Calculated properties

Q: What does DFT-r2SCAN give for Ag at the coincidence interface of Cu(111) with Ti(0001) (substituting on the most compressed Cu site, one solute atom per 0.66 nm², matched at 4:3 surface cells, rotated by 30°, Ti strained by -0.6% and -0.6%) (remark: not checked against measurements; an idealized interface, with no sites tried inside the Ti)?
A: The energy change on moving the solute from a substitutional site in bulk Cu to the segregation site is -0.04 eV.

Q: What does r2SCAN + T-matrix and Boltzmann transport give for Nb on the Hf site (Nb_{Hf}) in monoclinic hafnium(IV) oxide [P21/c, No. 14] (+1 charge state, 1 × 10²⁰ defects per cm³, excluding scattering by free carriers, isotropic average) (remark: this method missed its lab check on dopants that give free carriers; the defect's scattering is probably a little low; the host's anharmonic force constants fit less well than usual)?
A: The relative decrease in lattice thermal conductivity κ_L at 300 K is 4.6 % and the extra thermal resistivity at T = 300 K is 3.7 m K/kW.